Calculated properties

1. Al₂TiO₅ (dialuminium titanium pentaoxide) [Pbam, #55]: HSE06 magnetic moment per atom 0.0 μB/atom
2. ICl3 [P212121]: HSE06+D3 magnetic moment per atom 0.0 μB/atom
3. La₈Sn₄O₃ (lanthanum tin oxide) [Pmm2, #25]: r2SCAN+rVV10 (remark: the magnetic order is undecided) magnetic moment per atom 0.1 μB/atom
4. WSeS (tungsten sulfide selenide) [P3̄m1, #164]: r2SCAN+rVV10 magnetic moment per atom 0.0 μB/atom
5. AlTi₃Nb₂N₃ (aluminum titanium niobium nitride) [P4/mmm, #123]: r²SCAN magnetic moment per atom 0.0 μB/atom
6. Mn₅Ti₃Ge₂O₂₀ [P2/m, #10]: r2SCAN+U magnetic moment per atom 0.0 μB/atom
7. Li2Zn4W4SiO16F6 [C2/m]: r2SCANh magnetic moment per atom 0.0 μB/atom
8. ZnSc₈Ti₉N₁₈ (zinc scandium titanium nitride) [R3m, #160]: r²SCAN magnetic moment per atom 0.0 μB/atom